Calculated properties

[HSE06+D3(BJ)] AsBi2P3 in Cm: formation energy = 0.2 eV per atom
[PBEsol] HfScRh2Cu2Si4 in C222: formation energy = -0.7 eV per atom